the gas-phase dissociative electron attachment e⁻ + SiH(OEt)2 → SiH(OEt)⁻ + OEt / CCSD(T)//ωB97X-D3(BJ) (remark: not checked against measurements; a structure keeps a stray imaginary mode) / thermochemical threshold energy at 0 K 2.98 eV
GaN(0001), with three F for every four top Ga atoms, etch step *GaF + HF(g) → *GaF-F + H (on 1 N) (HF splitting its H-F bond), at a site where one N atom starts bonded to Ga at 1.95, Ga at 1.95, Ga at 1.95, Ga at 1.97 Å, 1.05 nm² cell / r2SCAN+rVV10 (remark: not checked against measurements; the polar slab has an unscreened field) / adsorption energy before reaction (negative if bound) -1.31 eV / reaction energy (from the separated reactants to the product) -0.69 eV
4H-SiC, Fe dopant on a Si site (Fe_Si), at the 2b Wyckoff position with 4 C nearest neighbours, average distance 1.89 Å / DFT (r2SCAN) / distance from the Fe atom to its nearest neighbour, C (charge +2) 1.88 Å / displacement of the Fe atom from the lattice site (charge +2) 0.01 Å / distance from the Fe atom to its nearest neighbour, C (charge -1) 2.00 Å / displacement of the Fe atom from the lattice site (charge -1) 0.00 Å / distance from the Fe atom to its nearest neighbour, C (charge -2) 2.02 Å / displacement of the Fe atom from the lattice site (charge -2) 0.02 Å
wurtzite-type GaN with lanthanum substituted on 33.3% of the cation sites, (0001) film, equibiaxial strain -2%, one SQS realization, cell contents Ga32La16N48 / DFT-LDA (remark: not checked against measurements) / static permittivity perpendicular to c (at fixed strain) 17.76 / static permittivity along c (at fixed strain) 19.78
amorphous MoO3, OH coverage 4.1 nm⁻² (native MoOx model), tricarbonyl(2,3-dimethylbutadiene)ruthenium adsorbed, lateral cell area: 1.46 nm² / transition-state theory on r2SCAN+rVV10 (remark: not checked against measurements; an electron probably moves on adsorption; one patch of a glass that a learned potential made) / Arrhenius activation energy of molecular desorption (250 °C) 0.85 eV / log10 of the prefactor of molecular desorption in s⁻¹ (250 °C) 18.6 / log10 of the rate constant of molecular desorption in s⁻¹ (150 °C) 8.4 / log10 of the rate constant of molecular desorption in s⁻¹ (250 °C) 10.4 / log10 of the rate constant of molecular desorption in s⁻¹ (350 °C) 11.7 / log10 of the rate constant of molecular desorption in s⁻¹ (450 °C) 12.6
amorphous HfO2 with 6.7 OH per nm², reaction O-H* + Hf(NMe2)4 → O-Hf(NMe2)3* + HNMe2 (Hf(NMe2)4 = tetrakis(dimethylamido)hafnium) at a full inhibitor layer of trichloro(propyl)silane (bound by Si(nPr)Cl3 + H* → SiC3H7Cl2* + HCl; 2.5 per nm²), less one molecule per cell,, 1.19 nm² cell, gas at 10 Pa / transition-state theory on rev-vdW-DF2//r2SCAN+rVV10 (remark: not checked against measurements; a surface atom is drawn up, over an unknown barrier; from a constrained structure, not a true saddle; one patch of a glass that a learned potential made; the top may be a constrained point on the way into the layer; with estimated vibrations) / Arrhenius activation energy of the reaction from the adsorbed state (250 °C) 1.10 eV / log10 of the rate constant of the reaction from the adsorbed state in s⁻¹ (250 °C) -0.7 / log10 of the reverse rate constant in s⁻¹ (250 °C) 3.1 / log10 of the reaction probability per collision (250 °C) -13.0
bilayer of WSSe (Se-W-S from the bottom) on MoSSe (Se-Mo-S from the bottom) in AbA BaB stacking, stacking written from the bottom layer up, anion sites capitalized, lattice mismatch fully accommodated by strain / rev-vdW-DF2 (remark: not checked against measurements; sensitive to the choice of valence shells) / interlayer spacing between the facing atomic planes 3.100 Å
gas-phase dissociation ZrH(NHMe)3 → Zr(NHMe)3 + H / ωB97M-V//ωB97X-D3(BJ) (remark: not checked against measurements) / bond dissociation energy at 0 K 3.23 eV